clean Co(0001) surface, surface Co atom (bonded to H and 9 Co; level with the adsorbate-free surface's top heavy atom; one of 2 alike) beside the adsorbed product of the step EtSH → SEt* + H* (EtSH dissociates at a bond to H), at a coverage of 1.19/nm²
functional: r²SCAN on r²SCAN+rVV10 geometries
remark: the product may have lower forms
Bader charge on Co in the ground state: 0.05 e
Bader charge on core-ionised Co, counting the hole's positive charge: -0.06 e
ground-state μ_spin(Co): 1.79 μB
m_spin at the Co site (core hole present): 0.48 μB

uncovered (111) face of CoSi₂ with a terminal silicon–cobalt–silicon trilayer, surface Co atom (bonded to 7 Si, and to Cl of the adsorbate; 0.5 Å below the adsorbate-free surface's top heavy atom) beside reacted InCl3 (split into Cl2In (on Co and Si) and Cl (on Co and Si)), at a coverage of 0.91/nm²
functional: r²SCAN on r²SCAN+rVV10 geometries
remark: other products may be lower
Bader charge on Co in the ground state: -0.79 e
Bader charge on core-ionised Co, counting the hole's positive charge: -0.55 e